Within r2SCAN, W5Mo7 in P2/m is found to have a lightness in the CIE L*a*b* color space of 80, a color coordinate a* of 1, a CIELAB yellow-blue coordinate b* of 1 and a chroma (C*_ab) of 1.
the barium indium titanium oxide Ba2InTiO6 in Fm-3m was studied in r2SCAN, where its lightness in the CIE L*a*b* color space equals 34, its color coordinate a* equals 0.00, its CIELAB yellow-blue coordinate b* equals -8 and its chroma (C*_ab) equals 8.
WIr2Zn intermetallic in P4/mmm was studied in r2SCAN, where its lightness in the CIE L*a*b* color space equals 82, its color coordinate a* equals 0.00, its CIELAB yellow-blue coordinate b* equals 2 and its chroma (C*_ab) equals 2.
Within r2SCAN, the calcium platinum aluminum germanide CaPt2AlGe in P4/nmm is found to have a lightness in the CIE L*a*b* color space of 83, a color coordinate a* of -2, a CIELAB yellow-blue coordinate b* of 18 and a chroma (C*_ab) of 18.
Ti3MnIr2 intermetallic in P4/mmm was studied in r2SCAN, where its lightness in the CIE L*a*b* color space equals 80, its color coordinate a* equals -1, its CIELAB yellow-blue coordinate b* equals 2 and its chroma (C*_ab) equals 2.
the tungsten chromium boride W3CrB2 in Fmm2 was studied in r2SCAN, where its lightness in the CIE L*a*b* color space equals 78, its color coordinate a* equals 1, its CIELAB yellow-blue coordinate b* equals 1 and its chroma (C*_ab) equals 2.
Within r2SCAN, the magnesium cobalt germanide MgCo4Ge6 in I-42m is found to have a lightness in the CIE L*a*b* color space of 75, a color coordinate a* of -2, a CIELAB yellow-blue coordinate b* of -1 and a chroma (C*_ab) of 2.
Within r²SCAN+rVV10, the palladium gold telluride PdAuTe4 in P2/m is found to have a lightness in the CIE L*a*b* color space of 88, a color coordinate a* of 0.00, a CIELAB yellow-blue coordinate b* of 3 and a chroma (C*_ab) of 3.
TiIrPdAl intermetallic in I-4m2 was studied in r2SCAN, where its lightness in the CIE L*a*b* color space equals 76, its color coordinate a* equals 1, its CIELAB yellow-blue coordinate b* equals -2 and its chroma (C*_ab) equals 2.
Within r2SCAN, ZrRhGa2 in Cmcm is found to have a lightness in the CIE L*a*b* color space of 74, a color coordinate a* of 4, a CIELAB yellow-blue coordinate b* of -1 and a chroma (C*_ab) of 4.
Cu3Ge in Pm-3m was studied in r2SCAN, where its lightness in the CIE L*a*b* color space equals 89, its color coordinate a* equals 3, its CIELAB yellow-blue coordinate b* equals 30 and its chroma (C*_ab) equals 30.
Sc2RhIrIn4 intermetallic in Amm2 was studied in r2SCAN, where its lightness in the CIE L*a*b* color space equals 78, its color coordinate a* equals 0.00, its CIELAB yellow-blue coordinate b* equals -1 and its chroma (C*_ab) equals 1.